PbCdSnTe₃ [Imm2] by GGA-PBEsol -> N(E) within ~0.2 eV of E_F 0.192 states/eV per atom
Fe₂Co₂Cu₅Au₃ [Cm] by r2SCAN meta-GGA -> net spin moment 0.83 Bohr magnetons per atom
BaCuPb2 [Cmcm] by GAM -> calculated bandgap energy 0.00 eV
InBPAs [Pmn2₁] by DFT-LDA -> calculated smallest direct gap 0.149 eV
MgHgZn2Te2Se2 [P1] by GLLB-SC -> calculated smallest direct gap 1.611 eV
VW₃Se₇Te [P3m1] by r2SCAN+D3(BJ) -> N(E) within ~0.4 eV of E_F 0.088 states/eV per atom, spin polarization near E_F -33.40 %, shear modulus (VRH average) 34.32 GPa, Young's modulus E in the Hill approximation 83.63 GPa, C11 178.2 GPa, C12 43.20 GPa
delafossite ScCuO2 [R-3m] by GGA-PBEsol -> effective mass of electrons 0.66 m_0
Ti6CrWFe4 [I4/mmm] by mBEEF (remark: doubtful: it includes the strain energy of another functional's geometry) -> formation energy per atom -0.19 eV atom⁻¹